Simulation summary

YInGa3Al3N8 in Pm, no. 6 by PBE => mean electron mass 0.23 electron masses
In2Al4As3P3 in P3m1, no. 156 by PBE (remark: doubtful) => mean electron mass 0.42 electron masses
GeBiSbTe4 in C2/m by LDA => mean electron mass 0.10 electron masses
ordered W0.75Mo0.25S2 in Imm2, no. 44 by r2SCAN (remark: doubtful) => mean electron mass 0.55 electron masses
WSSe in P-3m1, no. 164, sheet, 1 monolayer by LDA (remark: doubtful) => mean electron mass 0.68 electron masses
H5As2PO10 in P-1, no. 2 by r2SCAN => mean electron mass 0.56 electron masses
InGa2Al2Sb5 in R3m by r2SCAN => mean electron mass 0.03 electron masses
Ti4PdPt3SnSi3 in R3m by r2SCAN => mean electron mass 0.65 electron masses
lithium bismuthate (LiBiO3) in R-3, no. 148 by PBE => mean electron mass 0.37 electron masses
ordered ScIn0.5Ga0.5O3 in R3, no. 146 by PBEsol => mean electron mass 0.38 electron masses
GeSb2Se4 in R3m, no. 160 by r2SCAN+rVV10 (remark: doubtful) => mean electron mass 0.18 electron masses
Rb2KAsCl3F3 in Fmm2, no. 42 by r2SCAN (remark: doubtful) => mean electron mass 1.39 electron masses
BiSbSTe2 in Cm by LAK => mean electron mass 0.16 electron masses
Li2TaNbO6 in R-3 by r2SCAN+D3(BJ)-ATM => mean electron mass 0.66 electron masses
platinum(IV) sulfide (PtS2) in P-3m1, no. 164, sheet, 1 monolayer by optB88-vdW => mean electron mass 0.39 electron masses
KAgO2 in P21/c, no. 14 by PBEsol => mean electron mass 1.00 electron masses
InGaS2 in P-3m1, sheet, 1 layer by PBEsol+D3 => mean electron mass 0.21 electron masses
ordered MoS1.25Te0.25Se0.5 in Pm, no. 6 by PBE+D3(BJ) (remark: doubtful) => mean electron mass 0.83 electron masses
rhombohedral bismuth(III) selenide in R-3m, no. 166, sheet, 2-layer stack by PBEsol+D3 => mean electron mass 0.10 electron masses
disodium tellurite (Na2TeO3) in P-3, no. 147 by PBE => mean electron mass 1.10 electron masses
ordered Al0.2In0.6Ga0.2P0.6As0.4 in Pm, no. 6 by PBE (remark: doubtful: the gap is so narrow that the bands may be inverted) => mean electron mass 0.06 electron masses
Si2GeO6 in C222, no. 21 by LDA => mean electron mass 0.54 electron masses
ordered Cd0.25Zn0.75Se0.25S0.25Te0.5 in Cm, no. 8 by r2SCAN => mean electron mass 0.13 electron masses
GeSb2STe3 in R3m, no. 160 by rev-vdW-DF2 (remark: doubtful: the gap is so narrow that the bands may be inverted) => mean electron mass 0.15 electron masses